DFT results

r²SCAN gives the (331) surface plane of Ta₂WOs (space group Fm3̄m) a surface energy of 3.5 J/m2.